DFT results

hexagonal aluminium antimonide (P63/mmc, no. 194), biaxially strained by +1% in the (0001) plane by rMS-RPBEl → calculated electronic band gap 0.00 eV [experiment: unstrained AlSb (cubic, F-43m): band gap 1.62 eV (298 K)]